Simulation summary

With r²SCAN, we obtain for a threefold-coordinated C adatom atop a second-layer C, bonded to three Si and carrying a dangling bond, near the SiO2/4H-SiC interface on the polar faces (0.5 Å into the amorphous SiO2 from interface 1, the Si face, (0001), of 4H-SiC against SiO2, total charge 0, reaction: C• + HF → C-F + H) (remark: one path at one site in one model; the released atom ends up bonded, not free; an end point may not be fully relaxed; the path dips below its start; not checked against measurements) an EIS − E(DB⁰) − E(HF, gas) of -0.33 eV.